Calculated properties

At the LC-ωPBE level, Sn3PtS7Te (R3m) (+3% uniaxial strain along [0001], other dimensions held) shows a calculated energy band gap of 5.64 eV.
According to vdW-DF2, NiBr3 (R-3c) has a density of electronic states g(E) within roughly 0.2 eV on either side of the Fermi level of 1.180 states/eV per atom.